DFT results

Compound	Space group	Case	Theory	Remark	Result	expt.
Rb₂TaNbO₆ (rubidium tantalum niobium oxide)	Imm2	-	DD-r2SCANH	-	theoretical min. direct gap 4.474 eV	-
In₄SeS₃	Cm	-	MGGAC	-	theoretical min. direct gap 1.639 eV	-
YWN₃ (yttrium tungsten nitride)	C2/c	-	HSE06	-	theoretical min. direct gap 3.518 eV	-
CsMgAlP₂ (cesium magnesium aluminum phosphide)	C2/m	-	HSEsol	-	theoretical min. direct gap 2.295 eV	-
SrZrF₆ (strontium zirconium fluoride)	Fm-3m	-	ωB97X	-	theoretical min. direct gap 14.15 eV	-
Rb₄SiO₄	P-1	-2% uniaxial strain along [100]	LDA	-	theoretical min. direct gap 2.552 eV	-
C₈H₄F₂O₂	C2/c	-	OFR2	-	theoretical min. direct gap 4.020 eV	-
SnPt₄Zr₄GeSi₂	Pm	-2.4% uniaxial strain along [001]	PBE0-1/3	-	theoretical min. direct gap 2.421 eV	-
InGa4AlP6	Pmm2	+3% uniaxial strain along [001], other dimensions held	PBEsol	-	theoretical min. direct gap 1.345 eV	-
Al₂Ti₂O₇ (aluminum titanium oxide)	C2/c	at 6 GPa	DD-RSH-CAM	-	theoretical min. direct gap 7.044 eV	-
LaYO₃ (lanthanum yttrium oxide)	R-3	-1.5% biaxial strain in the (11-20) plane	rev-vdW-DF2	-	theoretical min. direct gap 4.350 eV	-
double perovskite NbLaCa₂O₆	-	-	HSE06	-	theoretical min. direct gap 5.060 eV	-
ZnHgS₂ (zinc mercury sulfide)	P2₁/m	on the lattice of CdHgS2	HSEsol	-	theoretical min. direct gap 1.755 eV; hole conductivity effective mass (directional harmonic mean) 0.410 mₑ	-
CClN	Pmmn	-	evGW@r2SCAN	-	theoretical min. direct gap 10.81 eV	-
C₄H₁₀N₄S₂	P-1	at 4 GPa	rVV10	-	theoretical min. direct gap 3.132 eV	-
Cs-Sr-Bi compound CsSrBi	P4/nmm	at 3 GPa	SG4	-	theoretical min. direct gap 1.067 eV	-
HgCd₅S₅Te	P3m1	at 8 GPa	PBE0	doubtful: the result may owe much to the strain of another method's geometry	theoretical min. direct gap 1.187 eV	-
Zn₃STe₂	C222	-2.25% biaxial strain in the (001) plane, other dimensions held	HSEsol	-	theoretical min. direct gap 1.251 eV	-
Zr2SiGeO8	Pmma	-	N12	-	theoretical min. direct gap 1.609 eV	-
SrB₂O₃F₂	P31m	-	r2SCAN	-	theoretical min. direct gap 8.262 eV	-
Ba₄AgAuO₆ (barium silver gold oxide)	Cmcm	at 20 GPa	M08-SO	-	theoretical min. direct gap 5.432 eV	-
double perovskite YbNaCs₂Cl₆	-	+1.2% biaxial strain in the (001) plane	HSE06	4f levels left out	theoretical min. direct gap 6.710 eV; total energy per atom referenced to zero strain 0.813 meV/atom; mean in-plane stress (negative in compression) 0.448 GPa	-
Ba₄Hf₃O₁₀ (barium hafnium oxide)	I4/mmm	-	r2SCAN	-	theoretical min. direct gap 4.331 eV	-
α-AgGaO2	R-3m	-	TASK	-	theoretical min. direct gap 2.949 eV	AgGaO2 (β, cristobalite structure, Pna21): band gap 2.18 eV